First-principles data

HISS run on (110) Mo2V9 surface in C2/m, 11.9 Å film finished: density of states within about 0.2 eV of the Fermi level = 0.848 states/eV per atom
MS-PBEl run on Bi3Ti4Sb in R3 finished: density of states within about 0.4 eV of the Fermi level = 0.639 states/eV per atom
r²SCAN run on TaWCo4 in P63mc, (10-10) surface, 4.0 Å film finished: net magnetic moment = 1.2 μB per atom
HSE06 run on (100) FeRuSrGe2 surface in I-4m2, 6.1 Å film finished: density of states within about 0.2 eV of the Fermi level = 0.262 states/eV per atom, spin polarisation near the Fermi level = 24.49 %, largest spin moment on one atom = 3.289 μB
r2SCAN+SOC run on BaSrPdAl in R3m, neutral Ba-on-Sr antisite, 28-atom cell, from the pure elements (remark: doubtful: it includes the strain energy of another functional's geometry) finished: formation energy = 0.1 eV
SG4 run on Y3Ca2S6 in C2/m, neutral Xe in an interstitial position (Xe_i), 33-atom cell, from the pure elements (remark: doubtful: it includes the strain energy of another functional's geometry) finished: formation energy = 3.2 eV
r2SCAN+SOC run on Y8GeAs4S3 in R-3m finished: density of states within about 0.4 eV of the Fermi level = 0.224 states/eV per atom
r2SCAN+rVV10 run on Na2SrCoO4 in I-4, (100) surface, 14.2 Å film finished: largest spin moment on one atom = 2.074 μB
PBEsol run on AlGa4Ir in I4/mcm, substitutional Sn impurity at the Ga site (Sn_Ga), 1 in 16 (remark: doubtful) finished: density of states within about 0.4 eV of the Fermi level = 0.362 states/eV per atom
SevenNet-0 (machine-learned potential) run on AlFe2Mn in I4/mmm, substitutional Ga impurity at the Al site (Ga_Al), 1 in 8 finished: substitution energy = 0.5 eV
PBEsol run on Ru4Zr5Sc in P4/mmm, substitutional Na impurity at the Zr site (Na_Zr) (site 3 of 3), 1 in 20 finished: density of states within about 0.4 eV of the Fermi level = 0.742 states/eV per atom
HSE06 run on (100) HgCdSSe surface in Pmn21, 10.6 Å film finished: theoretical band gap = 1.8 eV
r²SCAN run on (10-10) HfSc2Mg surface in R-3m, 5.5 Å film finished: density of states within about 0.2 eV of the Fermi level = 1.396 states/eV per atom
PBEsol run on (010) MoYN3 surface in P21/m, 7.3 Å film finished: surface energy = 1.2 J/m²
PBEsol run on BaCdP2O7 in P-1, neutral P vacancy (site 1 of 2), 44-atom cell (remark: doubtful) finished: theoretical widest gap near the Fermi level = 1.587 eV
HSE06 run on TiNi4Au in F-43m, neutral H interstitial, 24-atom cell, from the pure elements (remark: doubtful: it includes the strain energy of another functional's geometry) finished: formation energy = 0.2 eV
HSE06+D3(BJ) run on SnGeSSe3 in P3m1, neutral Ge-on-Sn antisite (Ge_Sn) (next to 3 S and 3 Se), 36-atom cell, from the pure elements (remark: doubtful: it includes the strain energy of another functional's geometry) finished: formation energy = 0.9 eV
MS1 run on Ru2SrO6 in P-31m (remark: doubtful: a missing or small moment may come from starting with too little spin, or none) finished: formation energy = -1.5 eV per atom
r2SCAN+rVV10 run on CdV2Br6, neutral Br vacancy (Vac_Br) (next to 1 Cd and 2 V) in a sheet, 27-atom cell (remark: not the ground state) finished: net spin moment of the cell = 17 μB, largest spin moment on one atom = 2.645 μB
r²SCAN run on VTaN in P3m1, neutral vanadium vacancy (Vac_V), 27-atom cell finished: mean outward shift of the defect site's first shell of neighbours = 0.095 Å, largest shift of a host atom = 0.098 Å
r²SCAN run on BaB2SiSe6 in P1, neutral Se vacancy (V_Se) (site 1 of 6), 30-atom cell finished: mean outward shift of the defect site's first shell of neighbours = 0.013 Å, largest shift of a host atom = 0.494 Å
PBEsol run on Cu4Zn3Al2 in P-3m1, (10-10) surface, 14.3 Å film (remark: doubtful: the cells may differ in a second way, such as a distortion that only some of them made, so their differences needn't come from the stated change) finished: surface energy = 1.3 J/m²
HISS run on (10-10) YBa2S3 surface in P-3m1, 14.4 Å film finished: theoretical band gap = 0.0 eV
vdW-DF-cx run on D019 WCo3 in P63/mmc finished: density of states within about 0.4 eV of the Fermi level = 0.892 states/eV per atom, spin polarisation near the Fermi level = -4.03 %, largest spin moment on one atom = 0.288 μB